compound  case  theory  remark  result
isolated slab with 3 metal-atom layers built from bulk ferroelectric Pca21 Hf0.5Zr0.5O2 in the (111) orientation  polar axis c, Hf and Zr in alternate planes, with 1 × (OH⁻ added on the positive face and H⁺ added on the negative face) per 45 Å² cell  HSE06 on r2SCAN+rVV10 geometries  this method missed its lab check; sensitive to the arrangement of H; the k-mesh can miss a band edge  ionisation energy (from the bulk band edge, polarization's positive face) 7.70 eV; ionisation energy (from the bulk band edge, polarization's negative face) 7.25 eV
a free-standing (-101) film of 8 cation layers cut from monoclinic (P21/c) HfO2  with 1 × (O replaced by NH) on each face per 35 Å² cell  HSE06 on r2SCAN+rVV10 geometries  not checked against measurements; sensitive to the arrangement of H; the k-mesh can miss a band edge  ionisation energy (mean of both faces) 6.20 eV; electron affinity (mean of both faces) 1.47 eV; calculated band gap (counting any surface states) 4.72 eV
a free-standing (111) film of 3 cation layers cut from monoclinic (P21/c) ZrO2  with 4 × (O replaced by 2 F) on each face per 49 Å² cell  HSE06 on r2SCAN+rVV10 geometries  not checked against measurements; the k-mesh can miss a band edge  ionisation energy (mean of both faces) 10.63 eV; electron affinity (mean of both faces) 4.98 eV; calculated band gap (counting any surface states) 5.65 eV